Within r2SCAN, Y2MgPt4Zn3 [P-4m2] is found to have a maximum ρλ over the transport axes of 15.3 ×10⁻¹⁶ Ω m².
Within r2SCAN+rVV10, BaMnSn₂Se₄ [#63] is found to have a ΔEf of -1.0 eV/atom.